Simulation summary

| compound | symmetry | case | theory | calculated band gap [eV] | lab value |
|---|---|---|---|---|---|
| Ni2AlP | P21/c | (010) surface plane, 13.6 Å film | LDA | 0.00 | - |
| NbMo3S8 | Cm | sheet, 1 layer | HSE06+D3(BJ) | 0.00 | - |
| YRh2Sn | P63/mmc | (10-10) surface plane, 11.5 Å film | HSE06 | 0.00 | - |
| Au | R-3m | (0001) surface, 4.8 Å film | HSE06 | 0.00 | bulk Au (phase not stated): band gap = 0 eV (a metal, no gap) |
| LaCu2GaSn | P4/nmm | (100) surface plane, 6.6 Å film | r2SCAN+SOC | 0.00 | - |
| ScZr3S | Pm-3m | - | WC | 0.00 | - |
| SrCo2PAs | I4mm | - | rMS-RPBEl | 0.00 | - |
| ordered Mg0.75Hg0.25Se | Cm | - | WC | 0.89 | - |